DFT results

Task: estimate the rev-vdW-DF2 result for the Zn<sub>2</sub>AuMg(100) surface in I-4m2 (film 12.2 angstroms in thickness).
Answer: vacuum work function 4.3 eV

Q: What does WC give for TcKRb<sub>2</sub>O<sub>4</sub> in I-4 (remark: doubtful: it includes the strain energy of another functional's geometry)?
A: The E<sub>form</sub> is -1.7 eV per atom.